Computed values

* dried amorphous SiO2 substrate with exposed, strained silicon sites and 1.4 × 10¹⁴ free OH groups per cm², Al atom (in C5H13AlO; bonded to 2 C and O, and to O of the surface) of reacted AlMe2(OiPr) (inserted into a surface Si-O bond), surface coverage 0.69 nm⁻²: PBEsol ΔSCF on r2SCAN+rVV10 geometries (remark: not checked against measurements; one small patch, and a learned potential made the glass; the surface is metastable, as it has a lower form; other products may be lower) Al 2p3/2 core-level shift relative to Al bonded to O and 2 C in gas-phase AlMe2(OiPr) -0.44 eV
* a-In-Ga-Zn-O (In:Ga:Zn = 4:2:3) containing an H_i defect, 168-atom model no. 4: HISS (remark: a learned potential made the glass; not checked against measurements) (+1/-1) transition level below the conduction band minimum (most stable site for each charge state, hydride only for charge -1) -0.77 eV, CTL (+1/-1) depth from the CBM, most stable site at each charge -0.60 eV
* 2H-AlN, H(i)-V(N) complex, charge -1, spin 1/2, about C1 symmetry, nucleus: Al with 3 N at 1.90 to 1.92 Å, with the most spin: HSE ²⁷Al quadrupolar coupling constant -3.32 MHz, asymmetry parameter η 0.52, spin-up minus spin-down electron count in the atom's Voronoi cell 0.182 electrons, Ns↑ − Ns↓ in the atom's PAW sphere 0.028 electrons, p-projected spin magnetization within the atom's PAW sphere 0.040 electrons, integrated d spin density inside the atomic PAW sphere 0.006 electrons
* clean (0001) facet of Ru, reaction Hf(NMe2)4 → C8H23HfN4* + H* (by C-H scission; Hf(NMe2)4 = tetrakis(dimethylamido)hafnium) at a full inhibitor layer of hexamethyldisilazane (bound by SiMe3(NHSiMe3) → Si2C6H18N* + ½ H2; 1.9 per nm²), A = 1.57 nm², P = 10 Pa: transition-state theory on rev-vdW-DF2//r2SCAN+rVV10 (remark: not checked against measurements; assumes that the H is carried off; other bonds change too; with estimated vibrations) log10 of the net rate per site in s⁻¹ at 150 °C, ignoring competing reactions -8.9, log10 of the net rate per site in s⁻¹ at 250 °C, ignoring competing reactions -8.5, log10 of the net rate per site in s⁻¹ at 350 °C, ignoring competing reactions -8.2